DFT results

InGaZnO4 (R3m) with Zr on 6.25% of the Ga sites (7.7×10²⁰ cm⁻³), crystal with Ga and Zn in separate layers, periodic array of neutral dopants, at the undoped r2SCAN lattice, no spin-orbit coupling; LAK on r²SCAN geometries (remark: not checked against measurements); average energy above the valence band maximum of the Zr d level in the conduction band: 4.95 eV; conduction-band Zr d-level bottom (VBM set to zero): 4.65 eV; high-energy edge of the zirconium d level in the conduction band, measured from the top of the valence band: 5.13 eV; Zr d-level occupancy (level in the CB): 0.0 %; Zr contribution to the Zr d-derived level in the conduction band: 59 %
RP-type layered perovskite Sr3Ti2O7, stress-free, space group I4/mmm, the ideal Ruddlesden-Popper cell's axes a ≤ b, single domain at 0 K and fixed strain; LDA (remark: the same calculation in r2SCAN+rVV10 missed its lab check); static εr (E ∥ a): 121; static εr along b: 121; c-axis static dielectric constant: 26.9
C-type yttrium sesquioxide, K incorporated on the Y sublattice (K_Y), substitutional site 8a, coordination number 6 with O ligands, mean bond length at the site 2.28 Å; DD-RSH-CAM; most positive stable charge state: 2 e; minimum stable charge q_min: -2 e
a-SiO2 slab with 4.1 surface OH per nm², NH3 adsorbed on a full inhibitor layer of bis(dimethylamino)dimethylsilane (bound by SiMe2(NMe2)2 + H* → SiC4H12N* + C2H7N; 2.1 per nm²), surface cell area 1.45 nm²; optB88-vdW//r²SCAN+rVV10 (remark: r2SCAN+rVV10 missed its lab check on layers' densities and losses; one patch of a glass that a learned potential made; the slab has a lower form); adsorption energy of the intact molecule, negative when bound: -0.36 eV